Simulation summary

When a surface O atom (bonded to Si, and to Hf of the adsorbate; 0.5 Å below the adsorbate-free surface's top heavy atom; one of 2 alike) beside the adsorbed product of the step O-H* + O-HfI3* → (O)2HfI2* + HI (earlier: HfI4 binds at O-H and loses I as HI) on am-SiO₂ with a surface OH concentration of 4.1 per nm² (coverage 0.69 per nm²) is calculated with PBEsol ΔSCF on r2SCAN+rVV10 geometries (remark: its lab check passed, but had no case like this; one small patch, and a learned potential made the glass; the surface is metastable, as it has a lower form; the product may have lower forms), the core-level O 1s binding energy (from the vacuum level of the adsorbate-free surface, calibrated to one measured line) is 537.48 eV and the core-level O 1s binding-energy shift (relative to the substrate's own line) is -0.68 eV.